First-principles data

Within r2SCAN, the 11 O atoms (those within 4 Å of the defect) at an O vacancy (charge 0; the missing O was bonded to 1 In, 1 Ga and 1 Zn; nearest metals Ga at 1.5 Å, Zn at 1.7 Å, In at 2.1 Å, Ga at 2.8 Å and Ga at 3.3 Å) in low-density amorphous InGaZnO₄ (5.53 g/cm³) (remark: not checked against measurements; a learned potential made the glass) is found to have an average defect-induced change in the initial-state O 1s binding energy of the same atoms of 0.00 eV.